{"compound": "the third transition state in the aqueous cleavage of the Si-Ge bond of SiH(GeH3)F-GeH3 (a cluster model of SiGe) by HF", "system": "3 further explicit waters, etchant at 1 mol/L, associative path; at this point: H transfer", "method": "B3LYP-D4/C-PCM", "Si-Ge distance (bond to the leaving group) [Å]": 3.707, "magnitude of the imaginary frequency [cm-1]": 120}
{"compound": "BN", "space_group": "F-43m", "system": "vacancy of N, charge +2, spin 1/2, about Td symmetry, nucleus: B with 4 N at 1.55 to 1.57 Å, 2.57 Å from the atom with the most spin, mean of 12 alike", "method": "r²SCAN on HSE06 geometries", "remark": "the sign means little, as η is near 1", "quadrupole coupling eQVzz/h of ¹¹B [MHz]": 0.36}
{"compound": "Au", "space_group": "Fm-3m", "system": "free-standing 0.57 nm diameter [100] nanowire, 6 atoms per repeat", "method": "r²SCAN", "remark": "partly reconstructed from the ideal cut", "density of states at the Fermi level [states/(eV atom)]": 0.203}
{"compound": "diamond cubic Si", "space_group": "No. 227", "system": "C in an interstitial position complexed with C in an interstitial position (C_i–C_i), charge -1, C2h symmetry, atom: the defect's C with the shorter distance to its nearest Si, with 3 Si as neighbours", "method": "r²SCAN", "on-site force constant (stiffest axis, with all other atoms held) [eV/Å²]": 48.8, "on-site force constant (middle axis, with all other atoms held) [eV/Å²]": 19.8, "on-site force constant (softest axis, with all other atoms held) [eV/Å²]": 2.37}
{"compound": "Ru(Me-amd) adsorbed on Ru/Si-terminated CsCl-type RuSi(110)", "system": "Me-amd: N,N'-dimethylacetamidinate", "method": "optB88-vdW//rev-vdW-DF2", "remark": "the same calculation in rev-vdW-DF2 missed its lab check", "formation energy (against Ru(s), CH4(g), NH3(g) and H2(g)) [eV]": 4.53}
{"compound": "SiH2I2/α-Al2O3(0001) (clean surface)", "system": "coverage 0.73 per nm², reacted: split into SiH (on O), H (on Al) and 2 × I (on Al), 1 Si-H and 2 I-Si bonds opened", "method": "ωB97M-V//r²SCAN+rVV10", "remark": "not checked against measurements; other products may be lower", "reactive adsorption energy from the gas (negative if exothermic) [eV]": -5.44}
{"compound": "pair of neutral Lu and Os atoms in vacuum", "system": "lowest state found, referenced to the free atoms", "method": "scalar-relativistic PBE0", "remark": "not checked against measurements; lacks spin-orbit coupling, which matters here", "interaction energy (1.8 Å apart) [eV]": 0.547, "interaction energy (2 Å apart) [eV]": -2.515}
{"compound": "alpha-quartz SiO2", "system": "C in an interstitial position (C_i), charge -1, spin 1/2, about C1 symmetry, nucleus: O with 2 Si at 1.62 to 1.63 Å, 2.76 Å from the atom with the most spin", "method": "DD-PBE0 on HSE06 geometries", "isotropic ¹⁷O hyperfine coupling a [MHz]": -4.47, "axial ¹⁷O hyperfine coupling b (A∥ = a + 2b) [MHz]": -2.09, "quadrupole coupling eQVzz/h of ¹⁷O [MHz]": -5.17, "net spin on the atom (in its Voronoi cell) [electrons]": 0.012}